{"compound": "benzaldehyde adsorbed on amorphous SiO2 with 4.1 F per nm²", "system": "coverage 0.69 per nm², intact", "method": "r²SCAN+rVV10", "remark": "one small patch, and a learned potential made the glass; the surface is metastable, as it has a lower form", "closest-contact distance between adsorbate C and surface O atoms not bonded to each other [Å]": 2.73, "maximum change in C–C bond length upon adsorption [Å]": -0.014, "largest change in carbon-oxygen bond length on adsorption [Å]": 0.010}